{"compound": "ZnSr3Sb2O9", "space_group": "#164", "method": "HSE", "calculated band gap [eV]": 2.44}